Computed values

crystal, case, functional, remark, "band velocity relative to the undoped band's (corrected for the array's band folding, at the Fermi surface)", spectral weight kept by the unfolded band (at the Fermi surface) [%], share of the band on Si (at the Fermi surface) [%], share of the band on the replaced atom before doping (at the Fermi surface) [%]
F-43m AlSb containing 5.4×10²⁰ cm⁻³ of Si_Sb defects (3.12% of Sb sites), "periodically arranged neutral impurities, cell dimensions from r2SCAN+rVV10 for the undoped crystal, no spin-orbit interaction", TASK on r2SCAN geometries, not checked against measurements, 0.99, 98, 2.6, 2.7